DFT results

Experimentally, FeSe2 (Pnnm) has a density of 7.134 g/cm³ (300 K). With DFT-r2SCAN, we obtain for FeSe2 (P1) a density of 5.00 g cm⁻³, a cohesive energy (E_coh) of 3.39 eV/atom and a DOS at E_F of 0.317 per eV per atom.
Calculations on CdZn4S5 (P3m1, no. 156) with r²SCAN+rVV10 yield a density of 4.35 g cm⁻³, an energy above the lowest-energy combination of other phases of 23 meV per atom and a cohesive energy (E_coh) of 3.26 eV/atom.
With DFT-r2SCAN, we obtain for Ca5Nb4O15 (P-3c1, no. 165) a density of 4.46 g cm⁻³, an energy above the lowest-energy combination of other phases of 62 meV per atom and a cohesive energy (E_coh) of 6.43 eV/atom.
Experiment gives CoAsS (Pca21) a density of 6.33 g/cm³ (cobaltite, natural mineral). With r²SCAN+rVV10, we obtain for cobalt arsenic sulfide (Pca2_1, no. 29) a density of 6.47 g cm⁻³, an energy above the lowest-energy combination of other phases of -79 meV per atom and a cohesive energy (E_coh) of 4.22 eV/atom.